Calculated properties

crystal & symmetry & theory & density of states within about 0.2 eV of the Fermi level [states/eV per atom] & mean Fermi velocity [10⁵ m/s] & shear modulus (Hill average) [GPa] & Young's modulus (Hill average) [GPa] & elastic constant C11 [GPa] & elastic constant C12 [GPa] \\
\hline
Ti2Pt & I4/mmm & DFT-PBEsol & 0.599 & 4.685 & 79.71 & 207.9 & 260.9 & 144.0 \\